Calculated properties

| crystal | space group | method | remark | result |
|---|---|---|---|---|
| CrWCo10 | Cm | r2SCAN meta-GGA | doubtful | mean distance from Cr to its 12 nearest neighbours 2.525 Å; mean distance from W to its 12 nearest neighbours 2.553 Å |
| B8 Cr1 Nb1 | C2/m | r2SCAN meta-GGA | - | mean distance from Cr to its 12 nearest neighbours 2.236 Å; mean distance from Nb to its 12 nearest neighbours 2.282 Å |
| Al5 Cr2 V2 | Immm | DFT (PBEsol) | - | mean distance from Cr to its 12 nearest neighbours 2.668 Å |